## reaction H3PO4 + Si(OH)3(OIn(OH)2(H2O)) → P(O)(OH)2(OIn(OH)2(H2O)) + Si(OH)4 in water, 1 mol dm⁻³ in pure water, undissociated forms, no explicit solvent
LC-ωPBE-D3(BJ)/SMD//B3LYP-D4 results
remark: checked against only a few measurements
free energy of reaction ΔG_r (T = 25 °C): -31.8 kJ mol⁻¹

## aqueous-phase reaction between Si(OH)(CH3)(OSiH3)2 and H3PO4 giving Si(OH)(OSiH3)2(OP(O)(OH)2) and CH4, 1 mol dm⁻³ in pure water, undissociated forms, no explicit solvent
PBE0-D3(BJ)/SMD//B3LYP-D4 results
remark: checked against only a few measurements
free energy of reaction ΔG_r (T = 25 °C): -87.0 kJ mol⁻¹

## the aqueous reaction HCl + In(OH)2(OInCl2(H2O))(H2O) → InCl3(H2O) + In(OH)3(H2O), undissociated molecules at 1 mol/L in pure water, no explicit solvent
DLPNO-CCSD(T)/CBS//B3LYP-D4 plus ωB97M-V/SMD solvation results
remark: checked against only a few measurements
free energy of reaction ΔG_r (T = 25 °C): -39.8 kJ mol⁻¹

## formation of SiHF(CH3)2 and H2 from SiH2(CH3)2 and HF in aqueous solution, 1 mol dm⁻³ in pure water, undissociated forms, no explicit solvent
LC-ωPBE-D3(BJ)/SMD//B3LYP-D4 results
remark: checked against only a few measurements; the continuum hydrates HF too weakly
free energy of reaction ΔG_r (T = 25 °C): -108.5 kJ mol⁻¹

## formation of SiH3(OH) and GeF2(OH)2 from H2O and GeF2(OH)(OSiH3) in aqueous solution, 1 mol dm⁻³ in pure water, undissociated forms, no explicit solvent
r2SCAN-D4/SMD//B3LYP-D4 results
remark: checked against only a few measurements
free energy of reaction ΔG_r (T = 25 °C): -8.3 kJ mol⁻¹

## formation of CH3F and SiF3(OH) from SiF3(CH2F) and H2O in aqueous solution, 1 mol dm⁻³ in pure water, undissociated forms, no explicit solvent
PBE0-D3(BJ)/SMD//B3LYP-D4 results
remark: checked against only a few measurements
free energy of reaction ΔG_r (T = 25 °C): -117.1 kJ mol⁻¹

## the aqueous reaction H2O2 + In(OH)2(NHInF(OH)(H2O))(H2O) → InF(OH)(OOH)(H2O) + In(OH)2(NH2)(H2O), undissociated molecules at 1 mol/L in pure water, no explicit solvent
ωB97M-V/SMD//B3LYP-D4 results
remark: checked against only a few measurements
free energy of reaction ΔG_r (T = 25 °C): 20.6 kJ mol⁻¹
electronic energy of reaction: 30.9 kJ mol⁻¹

## the aqueous reaction HCl + Zn(OH)(SH)(H2O)2 → H2S + ZnCl(OH)(H2O)2, undissociated molecules at 1 mol/L in pure water, no explicit solvent
ωB97M-V/SMD//B3LYP-D4 results
remark: checked against only a few measurements
free energy of reaction ΔG_r (T = 25 °C): -57.0 kJ mol⁻¹
electronic energy of reaction: -55.9 kJ mol⁻¹

## formation of GeF3(OOH) and Ge(OH)3(NH2) from H2O2 and Ge(OH)3(NHGeF3) in aqueous solution, 1 mol dm⁻³ in pure water, undissociated forms, no explicit solvent
ωB97M-V/C-PCM//B3LYP-D4 results
remark: checked against only a few measurements
free energy of reaction ΔG_r (T = 25 °C): 28.1 kJ mol⁻¹

## formation of Zr(OH)(OOH)(OSiH3)2 and SiH3(OH) from H2O2 and Zr(OH)(OSiH3)3 in aqueous solution, 1 mol dm⁻³ in pure water, undissociated forms, no explicit solvent
r2SCAN-D4/SMD//B3LYP-D4 results
remark: checked against only a few measurements
free energy of reaction ΔG_r (T = 25 °C): 7.0 kJ mol⁻¹

## aqueous reaction H2O2 + H4O4Si2 (SMILES O[Si]1(O)O[SiH2]O1) → Si(OH)2(OOH)(OSiH2OH), 1 mol dm⁻³ in pure water, undissociated forms, no explicit solvent
ωB97M-V/SMD//B3LYP-D4 results
remark: checked against only a few measurements
free energy of reaction ΔG_r (T = 25 °C): -55.4 kJ mol⁻¹
electronic energy of reaction: -99.0 kJ mol⁻¹

## formation of SiHF3 and SiF(OH)3 from HF and Si(OH)3(SiF3) in aqueous solution, 1 mol dm⁻³ in pure water, undissociated forms, no explicit solvent
ωB97M-V/SMD//B3LYP-D4 results
remark: checked against only a few measurements; the continuum hydrates HF too weakly
free energy of reaction ΔG_r (T = 25 °C): -172.8 kJ mol⁻¹
electronic energy of reaction: -162.4 kJ mol⁻¹

## solution-phase reaction H3PO4 + Y(OH)2(OHf(OH)3)(H2O) → P(O)(OH)2(OHf(OH)3) + Y(OH)3(H2O) (solvent: water), 1 mol dm⁻³ in pure water, undissociated forms, no explicit solvent
LC-ωPBE-D3(BJ)/SMD//B3LYP-D4 results
remark: checked against only a few measurements
free energy of reaction ΔG_r (T = 25 °C): -17.8 kJ mol⁻¹

## formation of Si(OH)4 and GeF3Cl from HCl and Si(OH)3(OGeF3) in aqueous solution, 1 mol dm⁻³ in pure water, undissociated forms, no explicit solvent
r2SCAN-D4/SMD//B3LYP-D4 results
remark: checked against only a few measurements
free energy of reaction ΔG_r (T = 25 °C): -20.8 kJ mol⁻¹

## aqueous reaction H10F2N4Si4 (SMILES F[Si]1(F)N[SiH2]N[SiH2]N[SiH2]N1) + H3PO4 → SiF2(OP(O)(OH)2)(NHSiH2NHSiH2NHSiH2NH2), 1 mol dm⁻³ in pure water, undissociated forms, no explicit solvent
r2SCAN-D4/SMD//B3LYP-D4 results
remark: checked against only a few measurements
free energy of reaction ΔG_r (T = 25 °C): -45.7 kJ mol⁻¹

## conversion of H3PO4 and Ge(OH)2(GeH3)(OGeH3) to P(O)(OH)2(OGe(OH)2(GeH3)) and GeH3(OH) in aqueous medium, 1 mol dm⁻³ in pure water, undissociated forms, no explicit solvent
r2SCAN-D4/SMD//B3LYP-D4 results
remark: checked against only a few measurements
free energy of reaction ΔG_r (T = 25 °C): -10.4 kJ mol⁻¹

## the aqueous reaction H2O2 + Si(OH)3(Si(OH)3) → H2O + Si(OH)3(OSi(OH)3), undissociated molecules at 1 mol/L in pure water, no explicit solvent
LC-ωPBE-D3(BJ)/SMD//B3LYP-D4 results
remark: checked against only a few measurements
free energy of reaction ΔG_r (T = 25 °C): -577.4 kJ mol⁻¹

## the aqueous reaction Si(NH2)3(OSiH3) + H2O2 → Si(NH2)3(OOH) + SiH3(OH), undissociated molecules at 1 mol/L in pure water, no explicit solvent
r2SCAN-D4/SMD//B3LYP-D4 results
remark: checked against only a few measurements
free energy of reaction ΔG_r (T = 25 °C): 17.5 kJ mol⁻¹

## formation of GeF(OH) and Ge(OH)2 from HF and Ge(OH)(OGeOH) in aqueous solution, 1 mol dm⁻³ in pure water, undissociated forms, no explicit solvent
r2SCAN-D4/SMD//B3LYP-D4 results
remark: checked against only a few measurements; the continuum hydrates HF too weakly
free energy of reaction ΔG_r (T = 25 °C): -40.1 kJ mol⁻¹

## aqueous-phase reaction [Si(O)(OSiH3)3]⁻ + H2O → [Si(O)(OH)(OSiH3)2]⁻ + SiH3(OH), 1 mol dm⁻³ in pure water, undissociated forms, no explicit solvent
r2SCAN-D4/SMD//B3LYP-D4 results
remark: checked against only a few measurements
free energy of reaction ΔG_r (T = 25 °C): 8.2 kJ mol⁻¹

## aqueous-phase reaction of Ga(OH)2(NHGaCl2(H2O))(H2O) with H2O to give Ga(OH)2(NH2)(H2O) and GaCl2(OH)(H2O), 1 mol dm⁻³ in pure water, undissociated forms, no explicit solvent
DLPNO-CCSD(T)/CBS//B3LYP-D4 plus ωB97M-V/SMD solvation results
remark: checked against only a few measurements
free energy of reaction ΔG_r (T = 25 °C): -3.7 kJ mol⁻¹